Calculated properties

We ran r2SCAN+rVV10 on L-FOSb and found that its gap slope with pressure is -35.3 meV/GPa, its computed gap slope with log volume is 1.04 eV, its computed least direct gap slope with log volume is 0.59 eV and its hydrostatic bulk modulus is 29.6 GPa.
We ran r²SCAN on pyrochlore Ca2O7Ta2 and found that its gap slope with pressure is 3.3 meV/GPa, its computed gap slope with log volume is -0.55 eV, its computed least direct gap slope with log volume is -0.55 eV and its hydrostatic bulk modulus is 164 GPa.